First-principles data

When a neutral vacant As site (next to 4 Pd, 2 Ti and 2 Zr) in Pd4TiZrHfAs4 (space group P1, triclinic) (33-atom supercell) is calculated with hybrid DFT (HSE06), the computed gap between filled and empty levels is 0.000 eV.
In experiments on bulk ZnTe (zincblende, F-43m), the band gap is 2.28 eV (300 K). We ran DFT (r2SCAN) on the ZnTe (0 1 0) surface (space group Pmmn, orthorhombic) (6.6-Å-thick slab) and found that its computed band gap is 1.9 eV.
We ran hybrid DFT (HSE06) on a Pb atom occupying an In lattice site in Al5InP3Sb3 (space group P3m1, trigonal) (1 in every 4 substituted) (remark: doubtful: it includes the strain energy of another functional's geometry) and found that its substitution energy is 1.2 eV.
We ran DFT (r2SCAN) on a neutral As-on-In antisite (site 4 of 4) in ordered In0.5Ga0.5P0.375As0.625 (space group Pm, monoclinic) (supercell size: 32 atoms, reference: pure elements) and found that its formation energy is 1.8 eV.
When IrIBr2 (space group C2, monoclinic) is calculated with rev-vdW-DF2 (remark: doubtful: it includes the strain energy of another functional's geometry), the energy of mixing from IrI3 and IrBr3 in the C2/m structure is 9.196 meV/atom.
We ran PET-OMat-S (machine-learned potential) on the (10-10) surface of MgPb3S2Se2 (space group R-3m) (5.9 Å film) and found that its surface energy is 0.4 J/m2.
When a (100)-oriented slab of SnInZn2Ba (≈9-Å-thick layer with the outermost In substituted by Tl, indices in the ordered crystal's lattice basis) is calculated with SOGGA (remark: doubtful), the density of states within about 0.2 eV of the Fermi level is 0.444 states/eV per atom.
We ran hybrid DFT (HSE06) on Sc3InS6 (space group R3) and found that its computed widest gap near the Fermi level is 2.411 eV and its computed gap between filled and empty levels is 2.411 eV.
As measured, undoped InAgO2 (R-3m) has a band gap of 2.0 eV. When a Te atom occupying an Ag lattice site in delafossite InAgO2 (Te doping level: 14.3%) is calculated with HSE12s (remark: doubtful: the run may have ended in a false, metastable or unconverged electronic or spin state), the computed widest gap near the Fermi level is 0.570 eV and the computed gap between filled and empty levels is 0.000 eV.
We ran r2SCAN+rVV10 on a Sr atom occupying a La lattice site in TaLaBa2O6 (space group R-3, rhombohedral) (1 in every 4 substituted) and found that its net spin moment of the cell is 1 μB and its largest spin moment on one atom is 0.063 μB.
We ran PET-OMat-S (machine-learned potential) on the CdPb2SeTe2 (0 1 0) surface (space group Imm2, orthorhombic) (12.4-Å-thick slab) and found that its surface energy is 0.1 J/m2.
When a neutral vacant Pt site (site 2 of 2) in ordered TiPtS0.5Se3.5 (space group P3m1, trigonal) (supercell size: 36 atoms, reference: pure elements) is calculated with DFT (LDA) (remark: doubtful: it includes the strain energy of another functional's geometry), the formation energy is 3.2 eV.
We ran PBEsol+DMFT on Pd substituting for Co in CoNiCu2 (space group P3m1) (25% Pd) and found that its largest lasting moment of a d shell in the paramagnet is 1.162 μB and its largest instantaneous moment of a d shell is 1.707 μB.
When a Ca atom occupying an Y lattice site (site 2 of 3) in ordered Mg0.8Zn0.2Y (space group P4/mmm, tetragonal) (Ca doping level: 10%) is calculated with DFT-PBEsol, the density of states within about 0.4 eV of the Fermi level is 0.985 states/eV per atom.
We ran DFT-PBEsol on a neutral Si vacancy in Si3As4 (space group P-43m) (28-atom cell, As-rich) and found that its formation energy is 1.0 eV.
When the In3NSb2 (1 0 0) surface (space group I-4m2, tetragonal) (6.3-Å-thick slab) is calculated with HISS+SOC (remark: doubtful: the k-points may have missed a band edge, or a crossing of bands), the computed band gap is 0.2 eV.
We ran DFT (r2SCAN) on a neutral vacant Cu site in GaCuPd6 (space group P4/mmm, tetragonal) (32-atom supercell) and found that its density of states within about 0.4 eV of the Fermi level is 0.880 states/eV per atom.
We ran DFT (r2SCAN) on a Co atom occupying a Rh lattice site (site 2 of 2) in RhNb (space group P2/m, monoclinic) (1 in every 12 substituted) and found that its lattice constant a is 4.851 Å, its lattice constant b is 2.831 Å, its lattice constant c is 7.016 Å, its mean distance from the doped site to its 12 nearest neighbours is 2.754 Å and its change in volume per atom is -0.743 %.
We ran r2SCAN+rVV10 on Sc7Ge2Te2 (space group Imm2) and found that its formation energy is -1.0 eV/atom.
When Ni3RuY4 (space group P4/mmm, tetragonal) is calculated with DFT-PBEsol, the lowest optical phonon at the zone centre (negative if imaginary) is 52.74 cm⁻¹.
We ran DFT (LDA) on Fe substituting for Cu in TaNb4Cu4Si4 (space group I4/m) (1 in 8) (remark: doubtful: it includes the strain energy of another functional's geometry) and found that its substitution energy is 0.3 eV.
When a neutral Rh vacancy in B2 RhGa (space group Pm-3m) (32-atom cell) is calculated with DFT (r2SCAN), the density of states within about 0.4 eV of the Fermi level is 0.324 states/eV per atom.
We ran DFT (r2SCAN) on a neutral Se-on-Te antisite in Pb2SnSe2Te (space group P3m1) (24-atom cell, from the pure elements) and found that its formation energy is -0.3 eV.
When a neutral W-on-Ni antisite (site 3 of 3) in Ni7W (space group P-6m2, hexagonal) (W-rich environment, 24 atoms per supercell) is calculated with DFT-PBEsol, the formation energy is 0.6 eV.
We ran MACE-MPA-0 (machine-learned potential) on an As atom occupying an O lattice site (6-fold site) in tetragonal TiSrO3 (1 in every 24 substituted) and found that its substitution energy is 8.2 eV.
When the (100) surface of PoGa2Se4 (space group I4/m) (11.3 Å film) is calculated with hybrid DFT (HSE06), the mean distance to the nearest neighbour is 2.461 Å, the distance between the film's outermost nuclei is 10.52 Å and the shortest distance between two atoms is 2.362 Å.
We ran optB88-vdW on a Zr atom occupying a Ti lattice site in AlWTi2 (space group Fm-3m, cubic) (1 in every 16 substituted) and found that its density of states within about 0.4 eV of the Fermi level is 0.693 states/eV per atom.
When a C atom occupying a N lattice site (next to 1 Ga, 2 Sn and 1 Zn) in Sn3Ga2Zn3N8 (space group P-4, tetragonal) (C doping level: 12.5%) is calculated with hybrid DFT (HSE06), the computed widest gap near the Fermi level is 1.198 eV and the computed gap between filled and empty levels is 0.000 eV.
When the In5NP4 (11-20) surface (space group R3m, rhombohedral) (4.0-Å-thick slab) is calculated with DFT (r2SCAN), the mean distance to the nearest neighbour is 2.362 Å, the distance between the film's outermost nuclei is 2.727 Å and the shortest distance between two atoms is 2.063 Å.
We ran DFT (LDA) on the PbY2Te4 (0 0 1) surface (space group C2/m, monoclinic) (20.4-Å-thick slab) and found that its computed band gap is 0.4 eV.
When the AgPdF4 (0 0 1) surface (space group P21/c, monoclinic) (8.4-Å-thick slab) is calculated with hybrid DFT (HSE06) (remark: doubtful: it includes the strain energy of another functional's geometry), the surface energy is 0.2 J/m2.
We ran DFT-PBEsol on Ga6N2P3As (space group Cm, monoclinic) and found that its formation energy is -0.3 eV/atom.